DFT results

Compound; Space group; Case; Theory; Remark; Result
AgBSe2; P1, #1; Sb substitutional on Se (Sb_Se) (site 2 of 4), 1 of 16 replaced; PBEsol+D3(BJ); -; net spin moment of the cell 1 μB
Rh2O3(II)-type aluminum oxide; -; Te substitutional on Al (Te_Al), doped with 6.25% tellurium; DFT-PBEsol; -; "net spin moment of the cell 1 μB; largest spin moment on one atom 0.215 μB"
Ga3N2P; R3; Mn substituting for Ga (next to 3 N and 1 P), 1 in 24; DFT-PBEsol; -; "net spin moment of the cell 4 μB; largest spin moment on one atom 3.417 μB"
Li2MnScSe4; P2/m, #10; Bi substitutional on Se (Bi_Se) (next to 3 Li, 2 Mn and 1 Sc), 1 of 16 replaced; HISS; -; "net spin moment of the cell 15 μB; largest spin moment on one atom 4.498 μB"
Ga2Se2Te; I41md, #109; As substitutional on Te (As_Te), 1 of 6 replaced; DFT-r2SCAN; -; "net spin moment of the cell 1 μB; largest spin moment on one atom 0.450 μB"
wurtz-stannite Cu2HgS4Si; -; Mo substitutional on Si (Mo_Si), 1 of 4 replaced; DFT-PBEsol; -; "net spin moment of the cell 1.931 μB; largest spin moment on one atom 1.005 μB"
BaNi4O8; R-3m, #166; Bi substitutional on Ni (Bi_Ni) (site 1 of 2), doped with 25% bismuth; DFT-HSE06; -; "net spin moment of the cell 3 μB; largest spin moment on one atom 0.934 μB"
beta-MgMoO4; C2/m; P substituting for Mg (site 1 of 2), 12.5% P; DFT-PBEsol; -; net spin moment of the cell 1 μB
Cd5S3Se3Zn; R3, #146; neutral Cd vacancy defect (Vac_Cd) (site 1 of 3), 24-atom host supercell; WC; doubtful: the moment doesn't fit the electron count, so bands are partly filled on this k-mesh; "net spin moment of the cell 0.616 μB; largest spin moment on one atom 0.084 μB"
2H delafossite CuO2Y; -; Br substitutional on O (Br_O), 1 of 16 replaced; vdW-DF2; -; "net spin moment of the cell 1.003 μB; largest spin moment on one atom 0.156 μB"
Ag2AlAsS4; P1, #1; Ge substitutional on As (Ge_As), 1 of 4 replaced; TASK; -; "net spin moment of the cell 0.994 μB; largest spin moment on one atom 0.225 μB"
Al2Ir3Mn; P-3m1, #164; Ge substitutional on Al (Ge_Al), 1 of 12 replaced; DFT-HSE06; doubtful; net spin moment of the cell 27.35 μB
Mg2S4SeZn3; I-4m2, #119; P substitutional on S (P_S) (next to 4 Zn), 1 of 12 replaced; DFT (LDA); -; "net spin moment of the cell 1 μB; largest spin moment on one atom 0.415 μB"
CoB2SnO6; R-3; Sb substituting for Sn, 1 in 4; DFT-PBEsol; doubtful: the moment doesn't fit the electron count, so bands are partly filled on this k-mesh; "net spin moment of the cell 12.86 μB; largest spin moment on one atom 2.630 μB"
Co4MnY; F-43m, #216; Re substitutional on Mn (Re_Mn), 1 of 4 replaced; DFT-r2SCAN; doubtful; net spin moment of the cell 38.72 μB
BiMg2O6V; Cmcm, #63; Cl substitutional on O (Cl_O) (4-fold site), 1 of 24 replaced; r2SCAN+D3(BJ); -; "net spin moment of the cell 1 μB; largest spin moment on one atom 0.378 μB"
BaN3W; P1, #1; O substitutional on N (O_N) (site 5 of 6), 1 of 18 replaced; r2SCAN+rVV10; -; "net spin moment of the cell 1 μB; largest spin moment on one atom 0.240 μB"
Hf5S6Se2Te2; Cm, #8; vanadium substitutional on Hf (next to 4 S, 1 Se and 1 Te), 1 of 10 replaced; r2SCAN+rVV10; doubtful: the moment doesn't fit the electron count, so bands are partly filled on this k-mesh; "net spin moment of the cell 2 μB; largest spin moment on one atom 1.782 μB"
Ba2LaO6Ru; R-3, #148; neutral La on the Ba site (La_Ba), 30-atom host supercell; DFT-r2SCAN; not the ground state; "net spin moment of the cell 8 μB; largest spin moment on one atom 1.716 μB"
GeN8Si4Sn; I-4, #82; neutral Sn vacancy defect (Vac_Sn), 56-atom host supercell; r2SCAN-L; -; "net spin moment of the cell 4 μB; largest spin moment on one atom 0.526 μB"
2H-cuprous aluminate; -; Ru substitutional on Al (Ru_Al), doped with 12.5% ruthenium; DFT-r2SCAN; -; "net spin moment of the cell 1 μB; largest spin moment on one atom 0.693 μB"
CrAl; Fd-3m; Mn substituting for Cr, 1 in 16; DFT (LDA); doubtful: the moment doesn't fit the electron count, so bands are partly filled on this k-mesh; "net spin moment of the cell 0.527 μB; largest spin moment on one atom 1.588 μB"
Au8Cr; I4/mmm, #139; Pd substitutional on Au (Pd_Au) (next to 10 Au and 2 Cr), 1 of 24 replaced; r2SCAN+rVV10; doubtful; net spin moment of the cell 13.73 μB
RbSTl; R3m, #160; neutral H interstitial defect (H_i), 36-atom host supercell; DFT-PBEsol; doubtful: the moment doesn't fit the electron count, so bands are partly filled on this k-mesh; "net spin moment of the cell 0.750 μB; largest spin moment on one atom 0.086 μB"